First-principles data

compound; space group; case; method; result
InGa4ScN6; P3m1; on the lattice of InGa4AlN6; GGA-PBEsol; "mean distance to the nearest neighbour 1.940 Å; mean distance from the Sc site to its 4 nearest neighbours 2.016 Å"
Li2TaNbO6; R3; strained +3.6% in shear between [0001] and [1-100]; GGA-PBE; "mean distance to the nearest neighbour 1.954 Å; shortest distance from O to its first shell of neighbours 1.897 Å; longest distance from O to its first shell of neighbours 2.450 Å"
FeCoPtNi; Pmmm; uniaxial [010] strain of +1.5%, laterally clamped; GGA-PBEsol; "mean distance to the nearest neighbour 2.567 Å; shortest distance from Ni to its first shell of neighbours 2.567 Å; longest distance from Ni to its first shell of neighbours 2.604 Å"
Sc5InAlN7; Cm; biaxially strained by -2.4% in the (001) plane, cell otherwise fixed; r²SCAN; "mean distance to the nearest neighbour 2.152 Å; shortest distance from Al to its first shell of neighbours 2.116 Å; longest distance from Al to its first shell of neighbours 2.128 Å"
Sn5Ge7; P3; +3.6% shear strain between [0001] and [11-20]; GGA-PBE; "mean distance to the nearest neighbour 2.595 Å; shortest distance from Sn to its first shell of neighbours 2.626 Å; longest distance from Sn to its first shell of neighbours 2.817 Å"
InGa2AlO6; R3; uniaxial [11-20] strain of -3%, laterally clamped; GGA-PBEsol; "mean distance to the nearest neighbour 1.907 Å; shortest distance from Ga to its first shell of neighbours 1.909 Å; longest distance from Ga to its first shell of neighbours 2.104 Å"
ZrVN2; P4/mmm; lattice fixed to that of ZrNbN2; GGA-PBEsol; "mean distance to the nearest neighbour 2.231 Å; mean distance from the V site to its 6 nearest neighbours 2.232 Å"
VReS4; -; atomically thin sheet, uniaxially strained by +4.5% along a shortest lattice vector, transverse dimensions unchanged; GGA-PBE; "mean distance to the nearest neighbour 2.361 Å; height between the outermost atoms 3.020 Å; shortest distance from S to its first shell of neighbours 2.352 Å; longest distance from S to its first shell of neighbours 2.407 Å"